Computed values

When BiSn2Pt3Hf2Lu (space group I-4m2) is calculated with r²SCAN, the formation energy per atom is -1.08 eV atom⁻¹.

When Hg2Ba2NaCsTe2Se2F2 (space group C2/m) is calculated with r²SCAN, the formation energy per atom is -1.84 eV atom⁻¹.

When Fe6Mn2GeAs7 (space group Pm) is calculated with r²SCAN, the formation energy per atom is -0.13 eV atom⁻¹.

When Cr2AgF7 (space group Imma) is calculated with r²SCAN, the formation energy per atom is -2.68 eV atom⁻¹.

When Li5AlF8 (space group Pmc21) is calculated with r²SCAN, the formation energy per atom is -3.36 eV atom⁻¹.

When TiCdCu2Sr2S6 (space group P21/c) is calculated with r²SCAN, the formation energy per atom is -1.38 eV atom⁻¹.

When Zn4PoTe2Se (space group I-4) is calculated with HSE06+D3, the formation energy per atom is -0.52 eV atom⁻¹.

We ran r²SCAN on Ta3Ni5O12 (space group P1) and found that its formation energy per atom is -2.02 eV atom⁻¹.

When Ru2NaK3O8 (space group C2/c) is calculated with r²SCAN, the formation energy per atom is -1.48 eV atom⁻¹.

When PtGeTe (space group P213) is calculated with r2SCAN+rVV10, the formation energy per atom is -0.48 eV atom⁻¹.

We ran r2SCAN+rVV10 on Cu3Ti4Li2 (space group I4/mmm) and found that its formation energy per atom is -0.04 eV atom⁻¹.

When Zr7LaRbO16 (space group R3) is calculated with r²SCAN, the formation energy per atom is -3.63 eV atom⁻¹.

When Bi6Ti2Hf7 (space group P-3c1) is calculated with r²SCAN, the formation energy per atom is -0.01 eV atom⁻¹.

When W2ThSiC (space group Cmcm) is calculated with r²SCAN, the formation energy per atom is -0.43 eV atom⁻¹.

When Ca2BiVO6 (space group Cmc21) is calculated with r²SCAN, the formation energy per atom is -2.71 eV atom⁻¹.

When FeW4(N3)23NBr (space group P1) is calculated with r2SCAN+rVV10, the formation energy per atom is 0.52 eV atom⁻¹.

When Al2Be2CsSbTe4 (space group P-421m) is calculated with HSE06+D3, the formation energy per atom is -0.54 eV atom⁻¹.

We ran r2SCAN+rVV10 on Ag10Te (space group Cmcm) and found that its formation energy per atom is -0.01 eV atom⁻¹.

When AcBr3 (space group P63/m) is calculated with r2SCAN+rVV10, the formation energy per atom is -2.39 eV atom⁻¹.

We ran r2SCAN+U on delafossite CoCuO2 (spin polarization neglected) and found that its formation energy per atom is -1.06 eV atom⁻¹.

We ran r2SCAN+U on Cu2MgO4 (space group I41/amd) and found that its formation energy per atom is -1.23 eV atom⁻¹.

We ran r²SCAN on Ac3Cu4Ge4 (space group Immm) and found that its formation energy per atom is -0.61 eV atom⁻¹.

When MoGeSi (space group P4/nmm) is calculated with r²SCAN, the formation energy per atom is -0.32 eV atom⁻¹.

When In2SiO5 (space group C2/c) is calculated with r²SCAN, the formation energy per atom is -2.29 eV atom⁻¹.

We ran HSE on Ta2Sn2ZrGaLiO13 (space group P21) and found that its formation energy per atom is -2.45 eV atom⁻¹.

We ran GGA-PBEsol on Zr6CsTe2 (space group I4/mmm) and found that its formation energy per atom is -0.48 eV atom⁻¹.

We ran r²SCAN on Mo3W2Pd2N3 (space group P3m1) and found that its formation energy per atom is -0.30 eV atom⁻¹.

We ran r²SCAN on TiSiN2 (space group Pmma) and found that its formation energy per atom is -1.09 eV atom⁻¹.

We ran r²SCAN on Zn12Sr (space group Ima2) and found that its formation energy per atom is -0.15 eV atom⁻¹.

When TiCrBa4S8 (space group Pmc21) is calculated with r²SCAN, the formation energy per atom is -1.94 eV atom⁻¹.

We ran r2SCAN+rVV10 on P15S2 (space group P21/c) and found that its formation energy per atom is -0.01 eV atom⁻¹.

When Al2Ba7Se9 (space group P312) is calculated with r2SCAN+rVV10, the formation energy per atom is -1.98 eV atom⁻¹.